Simulation summary

According to r2SCAN+rVV10, tetragonal YZrSb (space group No. 139) has a formation energy of -1.0 eV per atom.

According to HSE06 hybrid DFT, the (110) surface of monoclinic ZrPN3 (space group No. 15) (N-terminated, with Zr beneath, from the bulk band edges) has an electron affinity χ of 3.3 eV.

According to r2SCAN+rVV10, the (001) surface of orthorhombic BaTe2 (space group No. 62) (Ba-terminated, with Te beneath, from the bulk band edges) has an electron affinity χ of 3.3 eV.

According to r2SCAN with HSE06 band edges, Al on Zn's site in Zn2GeSiN4 (space group P21) (site 2a at 0.41 0.5 0.88) has a (+1/0) CTL above the VBM of 4.12 eV and a donor ionization energy (+1/0) of 0.04 eV.

At the r2SCAN+rVV10 with HSE06 band edges level, a Te-on-Ga antisite defect in monoclinic Ga2Te3 (space group No. 9) (on the 4a site, fractional coordinates 0.03, 0.25, 0.5) shows a no. of unpaired e⁻ (charge +1) of 0.00, a no. of unpaired e⁻ (charge 0) of 1, a no. of unpaired e⁻ (charge -1) of 0.00, a no. of unpaired e⁻ (charge -2) of 1 and a no. of unpaired e⁻ (charge -3) of 0.00.

According to r2SCAN with HSE06 band edges, N incorporated on the Te sublattice in skutterudite Co2Ge3Te3 (space group No. 148) (18f lattice site located at 0.05, 0.6, 0.6) (remark: further charges may be stable) has an E_ZPL (hole capture, initial charge -1) of 0.64 eV, a structural relaxation energy after a defect of charge -1 captures a hole of 0.60 eV, an average vibrational quantum for hole capture by a center of charge -1 of 11 meV, a lower bound on the Huang–Rhys factor S for hole capture in charge state -1 of 55.0 and a classical activation energy for non-radiative capture of a hole by the defect with charge -1 of 0.00 eV.

At the r2SCAN+rVV10 level, the (111) surface of tetragonal Cs2PtCl4 (space group No. 123) (Cl-terminated, with Cs2PtCl2 beneath, from the bulk band edges) shows an electron affinity χ of 3.5 eV.

According to r2SCAN with HSE06 band edges, Sn on Ba's site in Ba2Sn3O8 (space group C2/m) (remark: further charges may be stable) has a (+2/0) CTL above the VBM of 1.70 eV and a (+2/0) CTL below the CBM of 2.17 eV.